- monoclinic HfO2 in P2_1/c, monoclinic, carbon interstitial (C_i), μ_tot(q = -3) = 1 μB, μ_tot(q = -4) = 0 μB, q = -3 in a metastable atomic configuration: HSE06 (remark: one charge is never the lowest (negative U); the same atoms are lower as another defect; the host also self-traps holes; such values missed their lab check) emission FWHM at 0 K for hole capture in charge state -4 0.47 eV
- beta-Si3N4 in P6_3/m, hexagonal, substitutional antimony impurity at the nitrogen site (Sb_N), N site, CN = 3 (Si), d_avg = 1.74 Å, M = 0 μB (q = 0), 1 μB (q = -1): r²SCAN (remark: it has rearranged away from the named sites; one charge is never the lowest (negative U); such values missed their lab check) emission FWHM at 0 K for hole capture in charge state -1 0.70 eV